Calculated properties

sp²-hybridized amorphous BN, one Ne atom, at one supercell's bottleneck, ringed by 9 B and 9 N atoms and centred 2.17 Å from the nearest atom of the empty host, with a closest Ne–N contact of 2.36 Å by r²SCAN+rVV10 (remark: the glass is a bond-switching model) → jump length across the barrier 5.0 Å, max. net displacement of a matrix atom in the diffusion jump 0.1 Å, diffusion barrier of that individual hop from its less stable site, with coarser settings 0.51 eV, single-jump Ea from the more stable side (coarser settings) 0.55 eV
Pt(MeCp)Me3 adsorbed on TiN(111), with a full layer of O in the places of the next N, coverage 1.08 per nm², intact by vdW-DF2 (remark: not checked against measurements; an idealized termination; a bond of the surface opens) → Ead (negative values indicate attraction to the surface) -0.94 eV
polar orthorhombic (space group No. 29) ZrO₂ co-substituted with Y (6.25% of cation sites) and Sc (6.25% of cation sites) plus compensating O-site vacancies (3.12% of O sites), relaxed lattice parameters and positions (zero stress), one Zr₂₈Y₂Sc₂O₆₂ SQS, no configurational averaging by LDA (remark: a more distorted form of the stress-free polar phase is lower) → one third of the trace of the static dielectric tensor at fixed strain 30.2, low-frequency dielectric constant along [100], the long axis, at constant strain 21.5, static dielectric tensor component ε22 at constant strain 26.4, static relative permittivity εr along the polar c-axis at constant strain 42.5
amorphous mixed oxide of indium, gallium and zinc in the atomic proportions 3:1:1, Ga atom (bonded to 4 O at 1.83 to 1.87 Å), melt-quench model no. 4, without defects by HSE06 on r²SCAN geometries (remark: such values missed their lab check; a learned potential made the glass) → ⁷¹Ga quadrupolar coupling constant C_Q -15.5 MHz
thiophene adsorbed on hydroxylated monoclinic HfO2(-111), with 2.3 terminal OH and 2.3 bridging OH per nm², coverage 0.76 per nm², intact by HSE06-D3//r²SCAN+rVV10 (remark: not checked against measurements) → Ead (negative values indicate attraction to the surface) -0.99 eV
monoclinic HfO₂ (P21/c) alloyed with La and Ta at 6.25% and 6.25% of the metal sites, respectively, relaxed lattice parameters and positions (zero stress), one Hf₂₈La₂Ta₂O₆₄ SQS, no configurational averaging by HSE06 (remark: not checked against measurements) → smallest pseudocubic lattice constant 5.162 Å, intermediate edge length of the pseudocubic cell 5.197 Å, longest pseudocubic axis 5.340 Å
H₂SO₄ attack on a Zr(OH)₃-OZr(OH)₃ cluster representing ZrO₂ with Zr–O bond rupture in aqueous medium, via initial addition of the incoming ligand to the metal, 1 M etchant as a preformed complex, 3 added explicit waters by ωB97M-V/SMD//B3LYP-D4 (remark: this method missed its lab check; includes the metal's uptake of water; the metal may hold too few waters; forms with a further bridge, which can be much lower, were left out) → G_rel of the reactant complex (RC) at 25 °C, with the infinitely separated reactants set to zero -120.9 kJ/mol, relative Gibbs energy of TS1 (Zr-O formation, 25 °C, separated reactants taken as zero) -95.7 kJ/mol, relative free energy ΔG of IM1 at 25 °C (bond still intact, new ligand other than water at the metal centre, separated reactants taken as zero) -161.5 kJ/mol, relative free energy of the bond-intact second intermediate bearing a new non-aqua ligand on the metal (25 °C, sum of isolated reactants set to zero) -126.1 kJ/mol, ΔG(TS3, Zr–O cleavage) vs. separated reactants at 25 °C -110.5 kJ/mol, Gibbs energy ΔG of the post-reactive complex relative to the reactants at infinite separation (25 °C) -112.9 kJ/mol
an isolated pair of neutral Xe and Hf atoms, lowest electronic state found, relative to the separate atoms by scalar-relativistic ωB97M-V (remark: not checked against measurements) → interatomic potential energy U(r) at r = 0.4 Å 8380.0 eV, interatomic potential energy U(r) at r = 0.45 Å 5776.7 eV, interatomic potential energy U(r) at r = 0.5 Å 4116.6 eV, interatomic potential energy U(r) at r = 0.6 Å 2247.3 eV, interatomic potential energy U(r) at r = 0.7 Å 1284.6 eV, interatomic potential energy U(r) at r = 0.8 Å 763.0 eV
freestanding Hf₀.₅Zr₀.₅O₂ membrane with (001) faces and 6 cation layers, derived from the polar oIII polymorph (Pca2_1), polar axis c, Hf and Zr in alternate planes, 1×2 cell, with 2 × (OH⁻ added on the positive face and H⁺ added on the negative face), doped with 1 Ge for Hf per 53 Å² cell, dopants in the outermost cation layer at the polarization's positive face by r²SCAN on r²SCAN+rVV10 geometries (remark: the same calculation in r2SCAN+rVV10 missed its lab check) → segregation energy from the film's middle (negative if favorable) -1.133 eV per Ge
Si(100)-(2×1), with one H on each dimer atom, after adsorbing 5.1 HCl per nm², removal of one surface atom as SiCl2(g), 1.18 nm² cell by HSE06//r²SCAN+rVV10 (remark: not checked against measurements; a rebuilt layer, which a real surface needn't reach; an upper bound) → minimum removal energy over the sites sampled, any ligands coming from the surface 1.52 eV
HfO₂:Al (Pca2₁, 6.25% cation-site substitution, 1.56% of O sites vacant for charge balance), in-plane cell vectors of the polar phase's (001) plane scaled by -3% biaxial strain, own orientation of lowest energy, one special quasi-random Hf₃₀Al₂O₆₃ cell by HSE06 on r²SCAN+rVV10 geometries (remark: not checked against measurements) → ΔE vs. polar Pca21 film -68.2 meV per formula unit
amorphous In-Ga-Zn oxide (In:Ga:Zn = 5:1:3), O atom (bonded to 3 In and 1 Zn; 3.67 Å from the defect) at interstitial H (charge -1; as a hydroxyl; nearest metals Zn at 2.4 Å, In at 2.6 Å, Zn at 2.6 Å, In at 2.7 Å and Zn at 2.9 Å) by r2SCAN (remark: such values missed their lab check; a learned potential made the glass; it may ionize in a larger cell; metals trap two of the electrons, and in HSE06 such forms are almost never as stable as charge +1; includes a lasting rearrangement of the glass) → C_Q (e²qQ/h) of ¹⁷O -2.45 MHz, asymmetry parameter η of the electric field gradient tensor 0.85
the second intermediate in the aqueous cleavage of the Si-Ge bond of Si(GeH3)F2-GeH3 (a cluster model of SiGe) by OH⁻, 3 further explicit waters, etchant at 1 mol/L, associative path; at this point: with the bond broken and a new group on the center by ωB97M-V/SMD//B3LYP-D4 → IAO net charge q(Si) of the central atom 1.67 e, q_IAO(leaving Ge) -0.40 e, Wiberg bond order (WBO) of the new silicon–oxygen bond 0.84
bare Cu(111), O atom (bonded to H and C, and to Cu of the surface; donating an H bond to O) of intact adsorbed hexafluoroacetylacetone (enol), coverage 1.14 per nm² by r²SCAN ΔSCF on r²SCAN+rVV10 geometries (remark: its lab check passed, but had no case like this) → O 1s binding energy (referenced to the Fermi level, calibrated to one measured line) 532.33 eV
vapor-phase oxidative addition (OA) step Mo(CO)₅ + HI → MoHI(CO)₅ by ωB97X-D3(BJ) → partial charge on the product's molybdenum atom (Hirshfeld scheme) 0.23 e
gas-phase reaction Zr2I8 → 2 ZrI4 by PBE0-D3(BJ) (remark: not checked against measurements) → enthalpy of dissociation at 298 K 43.5 kJ/mol, ΔrS at 298 K, 1 bar 165 J/(mol K)